{"compound": "amorphous InGaZnO4 (cooled at 3 K/ps)", "system": "O atom (bonded to 2 In, 1 Ga and 1 Zn; 2.53 Å from the defect) at an O vacancy holding one H (charge -1; as H on metal; the missing O was bonded to 2 Ga and 1 Zn; nearest metals Ga at 1.6 Å, Zn at 1.7 Å, Ga at 2.1 Å, Ga at 3.1 Å and Zn at 3.5 Å)", "method": "HSE06 on r²SCAN geometries", "remark": "such values missed their lab check; a learned potential made the glass; it may ionize in a larger cell; metals trap two of the electrons, and in HSE06 such forms are almost never as stable as charge +1; the sign means little, as η is near 1", "nuclear quadrupole coupling constant C_Q of ¹⁷O [MHz]": 1.63}